Computed values

formula; symmetry; case; functional; result
EuZn2Sn2; P4/nmm; (201) slab; r²SCAN+rVV10; work function 3.82 eV
Ag2CdSnSeS3; Cm; -; HSE06 with spin-orbit coupling where it matters, at 300 K; density-of-states mass of the holes in HSE06 1.05 mₑ